MoCs2Br6 in Fm-3m, cubic, Al replacing Mo (AlMo), 1/4 substitution / HISS / M_tot per cell 5.019 μB / highest spin magnetic moment among all atomic sites 1.565 μB
In2CuAgTe4 in I-42m, tetragonal, (100)-oriented surface, 12.6 Å slab / r²SCAN / electron affinity 4.80 eV
ZnNiY2O6 in R-3, rhombohedral / r²SCAN / volume per atom 10.7 Å3/atom
AlCo2Zr2 in Immm, orthorhombic, (010)-oriented surface, 15.6 Å slab / OFR2 / electronic DOS in a window of about ±0.2 eV centered on the Fermi energy 0.852 states/eV per atom
SnHf3O8 in P2, monoclinic / TPSS / electron effective mass 1.07 m_0
Ba2OsInO6 in Fm-3m, Sr substituting for Ba, 1 in 8 / r²SCAN (remark: not the ground state) / M_tot per cell 12 μB / highest spin magnetic moment among all atomic sites 1.596 μB
ordered MoS1.75Te0.25 in P3m1, trigonal, neutral missing S atom (VS) (site 3 of 7), 36-atom supercell / HSE06+D3(BJ) / theoretical maximum gap around the Fermi energy 0.227 eV / theoretical ε(lowest unoccupied) − ε(highest occupied) 0.227 eV
W7Ta in P-4m2, tetragonal, neutral missing W atom (VW) (site 1 of 3), 32-atom supercell / r²SCAN / average outward movement of the atoms coordinating the defect site -0.022 Å / largest displacement magnitude among host-lattice atoms 0.120 Å
Ca2PtAu in P21/m / HSE / electronic DOS in a window of about ±0.2 eV centered on the Fermi energy 0.276 states/eV per atom
AlB2-type VB2 in P6/mmm, Br substituting for B, 1 in 16 / SCAN (remark: doubtful: it includes the strain energy of another functional's geometry) / substitutional energy 9.99 eV
RuHf2Si2 in P4/mbm, tetragonal, (100)-oriented surface, 18.8 Å slab / r²SCAN / E_surf 2.44 J/m2
Pt3V in Pm-3m, cubic, (311)-oriented surface, 5.8 Å slab / GGA-PBEsol / net magnetic moment μ 0.09 μ_B/atom
ordered Zr0.375Ti0.625N in R-3m, rhombohedral, O replacing N (ON) (site 1 of 4), 12.5% O doping / LDA / electronic DOS in a window of about ±0.4 eV centered on the Fermi energy 0.414 states/eV per atom
TaIr4Al5 in P4/mmm / PET-OMat-S (machine-learned potential) (remark: without LO-TO splitting) / maximum zone-center phonon frequency (no LO-TO splitting) 424 cm^-1
zinc-blende beryllium polonide, neutral native Po interstitial (Po_i), 32-atom supercell / LAK / M_tot per cell 2 μB / highest spin magnetic moment among all atomic sites 0.542 μB
Al8CuRh2 in C2/m, monoclinic / HSE / electronic DOS in a window of about ±0.4 eV centered on the Fermi energy 0.242 states/eV per atom
GaNi2GeO6 in R3, rhombohedral, neutral missing Ga atom (VGa), 40-atom cell, chemical potentials of the pure elements / rev-vdW-DF2 (remark: doubtful: it includes the strain energy of another functional's geometry) / defect formation enthalpy ΔH_f 4.59 eV
D024 Pd3Ti in P6_3/mmc, hexagonal, Mo replacing Ti (MoTi) (site 2 of 2), 1/12 substitution / r²SCAN / electronic DOS in a window of about ±0.4 eV centered on the Fermi energy 0.582 states/eV per atom
MoTa2ZrS8 in Pmm2, orthorhombic, neutral missing S atom (VS) (next to 2 Mo and 1 Ta), 24-atom cell, chemical potentials of the pure elements / r²SCAN+rVV10 / defect formation enthalpy ΔH_f 3.27 eV
CuAg in P4/nmm, tetragonal, (100)-oriented surface, 5.7 Å slab / vdW-DF-C09 / electronic DOS in a window of about ±0.2 eV centered on the Fermi energy 0.313 states/eV per atom
In7Pd2Sc in I4/mmm, tetragonal, (100)-oriented surface, 6.8 Å slab / r²SCAN / WF 4.27 eV
InMgSr3 in Cmcm, orthorhombic / GGA-PBEsol / bulk modulus 21 GPa
BiZr8 in I4/mmm, tetragonal, (001)-oriented surface, 6.3 Å slab / r²SCAN / WF 3.56 eV
Cu3Mg2P in P6_3/mmc, hexagonal, (10-10)-oriented surface, 12.9 Å slab / GGA-PBEsol / electronic DOS in a window of about ±0.2 eV centered on the Fermi energy 0.253 states/eV per atom
AlYSi in P31m, trigonal, neutral missing Si atom (VSi) (next to 3 Al and 6 Y), 27-atom supercell / r²SCAN-L / electronic DOS in a window of about ±0.4 eV centered on the Fermi energy 0.516 states/eV per atom
MnNaRb2H6 in P-3m1, trigonal / MACE-MPA-0+D3(BJ) (machine-learned potential) / elastic stiffness constant C44 3.86 GPa / isotropic Poisson ratio (VRH) 0.280 / longitudinal wave speed c_L in a polycrystal 3.431 km/s / transverse sound velocity v_t of the polycrystalline aggregate 1.896 km/s / θ_D from elastic constants 248.1 K
NbWTe4 in P-3m1, neutral W vacancy, 48-atom cell / rev-vdW-DF2 (remark: doubtful: the cells may differ in a second way, such as a distortion that only some of them made, so their differences needn't come from the stated change) / electronic DOS in a window of about ±0.4 eV centered on the Fermi energy 0.616 states/eV per atom
ZrCu9In2 in R-3m, neutral Cu vacancy (site 2 of 3), 36-atom cell / WC / electronic DOS in a window of about ±0.4 eV centered on the Fermi energy 0.472 states/eV per atom
Sn4CdTe5 in I4/mmm, tetragonal / HSE / electronic DOS in a window of about ±0.2 eV centered on the Fermi energy 0.052 states/eV per atom
Cr4TaSc in F-43m, cubic, Zr replacing Sc (ZrSc), 1/4 substitution / HSE / electronic DOS in a window of about ±0.4 eV centered on the Fermi energy 0.389 states/eV per atom
CmAs in Fm-3m / HSE / theoretical bandgap 0.00 eV
orthorhombic AISe, (100)-oriented surface, 11.0 Å slab / PET-OMat-S+D3(BJ) (machine-learned potential) / E_surf 0.42 J/m2